Simulation summary

crystal & symmetry & system & method & remark & result \\
\hline
PdTeO$_{3}$ & No. 11 & (001) plane strained biaxially by +1%, remaining dimensions unchanged & GW (G0W0 from r2SCAN) & - & theoretical smallest direct gap 2.222 eV \\
Ta2HfMoP4 & Pmm2 & - & WC & doubtful: it includes the strain energy of another functional's geometry & formation energy -0.98 eV/atom \\